DFT results

Compound; Case; Method; Remark; Result
non-crystalline In–Ga–Zn oxide with [In]:[Ga]:[Zn] = 10:1:1; In atom (bonded to 6 O at 2.08 to 2.34 Å), defect-free, melt-quenched sample 3; r2SCAN with semicore states; "such values missed their lab check, which had only other elements; a learned potential made the glass"; quadrupole coupling C_Q of ¹¹⁵In 323 MHz
non-crystalline In–Ga–Zn oxide with [In]:[Ga]:[Zn] = 4:1:1; "In atom (bonded to 6 O; 2.48 Å from the defect) at interstitial H (charge -1; as H on metal; nearest metals Zn at 1.7 Å, In at 2.3 Å, In at 2.4 Å, In at 2.5 Å and In at 3.0 Å)"; LAK on r2SCAN geometries; "such values missed their lab check, which had only other elements; a learned potential made the glass; usually not the lowest form at this charge; includes a lasting rearrangement of the glass"; quadrupole coupling C_Q of ¹¹⁵In 193 MHz
non-crystalline In–Ga–Zn oxide with [In]:[Ga]:[Zn] = 2:1:2; "In atom (bonded to 5 O; to 6 O without the defect; 2.40 Å from the defect) at an O vacancy (charge 0; the missing O was bonded to 3 In and 1 Ga; nearest metals Ga at 1.8 Å, In at 2.0 Å, In at 2.4 Å, In at 2.5 Å and Ga at 3.5 Å)"; HSE06 on r2SCAN geometries; "such values missed their lab check, which had only other elements; a learned potential made the glass"; quadrupole coupling C_Q of ¹¹⁵In -205 MHz
reduced-density amorphous InGaZnO4 (ρ = 5.53 g cm⁻³); "In atom (bonded to 6 O; 3.24 Å from the defect) at interstitial H (charge -1; as a hydroxyl; nearest metals Zn at 2.4 Å, Zn at 2.5 Å, Zn at 2.7 Å, In at 3.2 Å and Ga at 3.3 Å)"; HSE06 on r2SCAN geometries; "such values missed their lab check, which had only other elements; a learned potential made the glass; it may ionize in a larger cell; metals trap two of the electrons, and in HSE06 such forms are almost never as stable as charge +1; includes a lasting rearrangement of the glass"; quadrupole coupling C_Q of ¹¹⁵In -153 MHz
non-crystalline In–Ga–Zn oxide with [In]:[Ga]:[Zn] = 4:2:3; "In atom (bonded to 6 O; 2.90 Å from the defect) at interstitial H (charge -1; as a hydroxyl; nearest metals Ga at 2.4 Å, Zn at 2.6 Å, Zn at 2.8 Å, In at 2.9 Å and Ga at 3.0 Å)"; HSE06 on r2SCAN geometries; "such values missed their lab check, which had only other elements; a learned potential made the glass; metals trap two of the electrons, and in HSE06 such forms are almost never as stable as charge +1"; quadrupole coupling C_Q of ¹¹⁵In -169 MHz
non-crystalline In–Ga–Zn oxide with [In]:[Ga]:[Zn] = 3:1:2; "In atom (bonded to 6 O; 2.53 Å from the defect) at an O vacancy holding two H (charge +2; as one H on metal and a hydroxyl; the missing O was bonded to 2 In and 1 Ga; nearest metals Ga at 1.8 Å, In at 2.2 Å, In at 2.4 Å, Ga at 3.4 Å and Zn at 3.5 Å)"; LAK on r2SCAN geometries; "such values missed their lab check, which had only other elements; a learned potential made the glass"; quadrupole coupling C_Q of ¹¹⁵In 191 MHz
non-crystalline In–Ga–Zn oxide with [In]:[Ga]:[Zn] = 2:1:1; "In atom (bonded to 5 O; 3.22 Å from the defect) at interstitial H (charge -1; as H on metal; nearest metals Zn at 1.6 Å, In at 2.1 Å, Ga at 2.7 Å, Zn at 2.8 Å and In at 3.2 Å)"; DFT (r2SCAN); "such values missed their lab check, which had only other elements; a learned potential made the glass; usually not the lowest form at this charge"; "quadrupole coupling C_Q of ¹¹⁵In -166 MHz; field-gradient asymmetry η 0.18"
amorphous In-Ga oxide (In:Ga = 3:1); In atom (bonded to 5 O at 2.09 to 2.32 Å), defect-free, quenched sample 4; HSE06 on r2SCAN geometries; "such values missed their lab check, which had only other elements; a learned potential made the glass"; quadrupole coupling C_Q of ¹¹⁵In -139 MHz
In2O3 (amorphous); "In atom (with a share of the trapped electrons; neighbours O at 2.11, 2.24, 2.24 and 2.27 Å; nearest metal In at 2.87 Å; 3.12 Å from the defect) at interstitial H (charge -1; as a hydroxyl; nearest metals In at 2.6 Å, In at 2.7 Å, In at 3.0 Å, In at 3.1 Å and In at 3.2 Å)"; LAK on r2SCAN geometries; "such values missed their lab check, which had only other elements; a learned potential made the glass; it may ionize in a larger cell; metals trap two of the electrons, and in HSE06 such forms are almost never as stable as charge +1; includes a lasting rearrangement of the glass"; "quadrupole coupling C_Q of ¹¹⁵In 292 MHz; field-gradient asymmetry η 0.72"
non-crystalline In–Ga–Zn oxide with [In]:[Ga]:[Zn] = 1:1:4; "In atom (bonded to 5 O; to 6 O without the defect; 3.77 Å from the defect) at interstitial H (charge -1; as H on metal; nearest metals Zn at 1.6 Å, Zn at 1.7 Å, Zn at 2.9 Å, Ga at 3.2 Å and In at 3.5 Å)"; DFT (r2SCAN); "such values missed their lab check, which had only other elements; a learned potential made the glass; usually not the lowest form at this charge; includes a lasting rearrangement of the glass"; "quadrupole coupling C_Q of ¹¹⁵In -211 MHz; field-gradient asymmetry η 0.49"